First-principles data

trigonal ordered Mg0.5Cd0.5Te [P3m1, #156] | r²SCAN+rVV10 | energy above hull 77 meV/atom | cohesive energy 2.73 eV/atom | density 5.27 g/cm³ | formation energy with spin-orbit coupling -0.688 eV/atom
tetragonal intermetallic MgPdPtZn [I-4m2, #119] | r²SCAN | volume 14.7 Å³ per atom
rhombohedral Zn2CsSbBr8 [R-3, #148] | r²SCAN shifted to the HSE06 gap + spin-orbit coupling | onset of direct absorption at 1 per μm 3.37 eV | computed onset above band gap 0.12 eV | onset of direct absorption at 10 per μm 3.50 eV | direct absorption at 589 nm 0.00 per μm | efficiency of an ideal solar cell 0.5 μm thick by direct absorption 1.8 %
orthorhombic Nd3NS3 [Pnma, #62] | r²SCAN shifted to the HSE06 gap (remark: 4f levels left out) | computed onset above band gap 0.59 eV | onset of direct absorption at 10 per μm 3.23 eV | direct absorption at 589 nm 0.00 per μm | efficiency of an ideal solar cell 0.5 μm thick by direct absorption 9.3 %
TiNbCo [Cmcm] | r²SCAN | volume 15.2 Å³ per atom
orthorhombic rubidium tin sulfide (Rb6Sn2S7) [P2_12_12_1, #19] | r²SCAN+rVV10 | mean Bader basin volume (Rb) 29.2 Å³ | mean Bader basin volume (Sn) 18.4 Å³ | mean Bader basin volume (S) 38.5 Å³
orthorhombic potassium copper hydride (KCu2H3) [Cmcm, #63] | r²SCAN | mean Bader charge (K) 0.81 e | mean Bader charge (Cu) 0.21 e | mean Bader charge (H) -0.41 e
orthorhombic lanthanum iron oxide (La3FeO7) [Cmcm, #63] | r²SCAN+U | shear modulus 53.1 GPa | Young's modulus 138 GPa | Poisson ratio 0.30 | density 6.28 g/cm³ | hydrostatic bulk modulus 110 GPa | universal anisotropy index 0.27
La2RhCu3 [Pmm2] | r²SCAN | mean Bader charge (La) 1.48 e | mean Bader charge (Rh) -1.19 e | mean Bader charge (Cu) -0.59 e
rhombohedral ZrAg2TeO6 [R-3, #148] | r²SCAN | elastic constant (C11) 294 GPa | elastic constant (C12) 121 GPa | elastic constant (C13) 130 GPa | elastic constant (C33) 248 GPa | elastic constant (C44) 72.1 GPa | elastic constant (C14) -18.4 GPa
hexagonal titanium manganese selenide (Ti6MnSe2) [P-62m, #189] | r²SCAN | absorption of a small sphere in water (400 to 700 nm) 13 μm²/μm³ | absorption of a small sphere in water (700 to 1350 nm) 3.9 μm²/μm³
monoclinic sodium manganese oxide (Na2MnO2) [C2/c, #15] | r²SCAN | Neel temperature 292 K | mean field temperature 471 K | Curie Weiss temperature -459 K | magnon bandwidth 53 meV | fastest magnon speed 16 km/s
monoclinic Hg2AsCl2 [C2/m, #12] | r²SCAN+rVV10 | electron density of states mass 0.46 m_e | effective density of conduction states at 300 K 7.9e+18 per cm³ | distance to the next conduction band 1.35 eV | hole mass 1.2 m_e | hole density of states mass 1.7 m_e | effective density of valence states at 300 K 5.4e+19 per cm³
hexagonal LaHCl2 [P6_3/mmc, #194] | r²SCAN+rVV10 | distance to the next valence band 0.00 eV
monoclinic MoSb2S [C2/m, #12] | HSE | computed band gap with spin-orbit coupling 0.00 eV
KAcSiSe4 [P21/m] | r²SCAN+rVV10 | mean Bader charge (K) 0.84 e | mean Bader charge (Ac) 2.03 e | mean Bader charge (Si) 2.26 e | mean Bader charge (Se) -1.28 e
Ca2NiSi [R3m] | r²SCAN+rVV10 | field gradient Vzz (Ni) 3.66 ×10²¹ V/m² | field gradient's asymmetry (Ni) 0.00 | quadrupole coupling size (Ni) 14.3 MHz | highest NQR line (Ni) 7.17 MHz | field gradient Vzz (Si) 3.22 ×10²¹ V/m² | field gradient's asymmetry (Si) 0.00
tetragonal intermetallic Hf2TiRh [P4/mmm, #123] | r²SCAN | sizes of spin moments (with spin-orbit coupling, Ti) 1.42 μB
monoclinic RbCeC2O6 [C2/c, #15] | r²SCAN+U shifted to the HSE06 gap | onset of direct absorption at 1 per μm 5.53 eV | computed onset above band gap 1.13 eV | onset of direct absorption at 10 per μm 7.62 eV | direct absorption at 589 nm 0.00 per μm | efficiency of an ideal solar cell 0.5 μm thick by direct absorption 0.0 %
rhombohedral intermetallic Sc4ZrAl2 [R-3m, #166] | r²SCAN | states at the Fermi level 0.89 per eV per atom
Cs3Sm2TbS6 [C2/m] | r²SCAN+rVV10 | distance to the next valence band 0.00 eV
Mg4NbRh5 [P4/mmm] | r²SCAN | electrons per atom (filled shells, Nb 4d) 4.0 | band centre from the Fermi level (filled shells, Nb 4d) -3.67 eV | electrons per atom (filled shells, Rh 4d) 8.7 | band centre from the Fermi level (filled shells, Rh 4d) -2.29 eV
monoclinic rubidium sodium zinc sulfide (RbNaZnS2) [C2/c, #15] | r²SCAN+rVV10 | mean Bader charge (Rb) 0.81 e | mean Bader charge (Na) 0.83 e | mean Bader charge (Zn) 0.91 e | mean Bader charge (S) -1.28 e
orthorhombic FeGeOSe [Pca2_1, #29] | r²SCAN | net magnetic moment 0.00 μB per atom
rhombohedral lanthanum silver iridium oxide (La2AgIrO6) [R-3, #148] | r²SCAN | mean electron effective mass 1.70 electron masses
AlPSe3S [P1] | r²SCAN+rVV10 | electron mass (at 12° from the normal to the ab plane) 0.50 m_e | electron mass (at 20° from a) 0.76 m_e | electron mass (at 20° from b) 0.81 m_e
monoclinic LaN3O9 [P2_1/c, #14] | HSE | computed band gap 5.31 eV
rhombohedral iron titanium sulfide (FeTi3S6) [R-3, #148] | HSE | computed least direct gap 0.35 eV
Tl2TcBr4Cl2 [C2/m] | HSE | computed least direct gap 2.52 eV
orthorhombic iron silicide (Fe2Si) [Pnma, #62] | r²SCAN | electrons per atom (filled shells, Fe 3d) 6.9 | band centre from the Fermi level (filled shells, Fe 3d) -2.92 eV | electrons per atom (filled shells, Si 3p) 3.2 | band centre from the Fermi level (filled shells, Si 3p) -4.92 eV
triclinic Li3AlB2O6 [P-1, #2] | r²SCAN + spin-orbit coupling | valence spin splitting 0.00 meV | valence spin splitting coefficient α 0.00 eV Å | conduction spin splitting 0.00 meV | conduction spin splitting coefficient α 0.00 eV Å
rhombohedral rubidium lithium cerium iodide (RbLi2CeI6) [R3, #146] | r²SCAN+U | other spins edge below the valence band top 0.42 eV | other spins edge above the conduction band bottom 0.88 eV